{"formula": "YGe", "sg": "P63/mmc, No. 194", "case": "initialized in the wurtzite phase", "xc": "SCAN", "remark": "doubtful: it includes the strain energy of another functional's geometry", "energy difference ΔE with respect to the Cmcm phase [meV/atom]": 615.0}